Calculated properties

* TiWN2 (P-6m2, hexagonal), +2% isotropic strain within the (0001) plane: SevenNet-l3i5 (machine-learned potential) (remark: doubtful: it relaxed to a cell whose proportions differ from the given one's by over 8%) elastic strain energy 11.64 meV per atom, average in-plane stress (tensile positive) 9.654 GPa